DFT results

Task: estimate the r²SCAN result for the Sc-Nb-Mn compound ScNbMn$_4$ in R3m, #160.
Answer: Sc 3d orbital occupancy per atom 1.9, DOS-weighted average of E − E$_F$ over occupied Sc 3d states -1.70 eV, Nb 4d orbital occupancy per atom 4.4, DOS-weighted average of E − E$_F$ over occupied Nb 4d states -1.89 eV, Mn 3d orbital occupancy per atom 5.7 and DOS-weighted average of E − E$_F$ over occupied Mn 3d states -2.76 eV

Q: What does r²SCAN give for Tl$_2$Mn$_2$SnS$_6$ (thallium manganese tin sulfide) in C2/m, #12?
A: The density of states at the Fermi level with spin-orbit coupling is 0.34 per eV per atom.

Q: What does r²SCAN give for Zr2Fe2Zn in Immm?
A: The maximum sphere-projected spin moment is 2.04 Bohr magnetons.

Task: estimate the r²SCAN result for Gd$_2$RuB$_6$ (gadolinium ruthenium boride) in Pbam, #55.
Answer: nearest-neighbour B–B distance 1.72 Å, shortest Ru–B distance 2.35 Å and shortest Gd–B distance 2.63 Å

Q: What does r²SCAN give for the Cu-Ag compound Cu$_3$Ag in P4/mmm, #123?
A: The mean interband ε″ (800–2500 nm) is 8.5.

Q: What does r²SCAN give for Ta$_3$Te$_4$ (tantalum telluride) in C2/m, #12 (remark: metallic, and in good metals electrons carry most of the heat)?
A: The Pugh's ratio B/G is 1.60, the longitudinal wave speed c$_L$ is 3.65 km/s, the transverse acoustic velocity is 2.13 km/s, the Debye-averaged speed of sound is 2.36 km/s, the Debye temperature θ$_D$ is 243 K and the κ$_{ph}$,min is 0.53 W m⁻¹ K⁻¹.

Q: What does r²SCAN give for Ca$_2$AgNiN$_2$ (calcium silver nickel nitride) in Pmmm, #47?
A: The interband part of Im ε(ω) at a photon energy of 0.5 eV is 0.11, the interband part of Im ε(ω) at a photon energy of 0.75 eV is 0.28, the interband part of Im ε(ω) at a photon energy of 1 eV is 1.9, the interband part of Im ε(ω) at a photon energy of 1.25 eV is 2.4, the interband part of Im ε(ω) at a photon energy of 1.5 eV is 2.7 and the interband part of Im ε(ω) at a photon energy of 2 eV is 4.4.

Q: What does r²SCAN give for the Sc-Au-Al compound Sc$_4$AuAl$_{12}$ in Im$\bar{3}$m, #229?
A: The Bader volume averaged over Sc sites is 12.2 Å^3, the Bader volume averaged over Au sites is 35.1 Å^3 and the Bader volume averaged over Al sites is 17.8 Å^3.

Task: estimate the r²SCAN result for Ti6FeNi5 in P2/m.
Answer: E$_{form}$ -0.3 eV per atom

Task: estimate the r²SCAN result for Mo$_5$B$_2$P in I4/mcm, #140.
Answer: shear modulus of elasticity 131 GPa, tensile modulus 341 GPa, Poisson's ratio ν 0.30, D$_{calc}$ 8.94 g/cc, bulk modulus under hydrostatic loading 290 GPa and universal anisotropy index A^U 0.22

Q: What does r²SCAN give for Na$_2$Ag$_2$HfSe$_4$ (sodium silver hafnium selenide) in C2/m, #12?
A: The E$_{form}$ is -1.0 eV per atom.

Q: What does r²SCAN give for BaRh5As2 in Immm?
A: The interband part of Im ε(ω) at a photon energy of 0.5 eV is 38, the interband part of Im ε(ω) at a photon energy of 0.75 eV is 47, the interband part of Im ε(ω) at a photon energy of 1 eV is 49, the interband part of Im ε(ω) at a photon energy of 1.25 eV is 35, the interband part of Im ε(ω) at a photon energy of 1.5 eV is 31 and the interband part of Im ε(ω) at a photon energy of 2 eV is 22.